DFT results

SiMe3Cl adsorbed on hydroxylated bixbyite Y2O3(111), with 3.1 bridging OH per nm², coverage 0.52 per nm², intact
functional: r²SCAN+rVV10
remark: at best metastable, as a reacted form is lower in r2SCAN+rVV10
shortest bond length between an Cl atom of the adsorbate and an Y atom of the surface: 3.12 Å
largest Si-Cl bond length change upon adsorption: 0.044 Å